DFT results

compound, space group, functional, orientationally averaged effective hole mass (harmonic average) [m0]
MgSiCl6, R-3, DFT-LDA, 2.574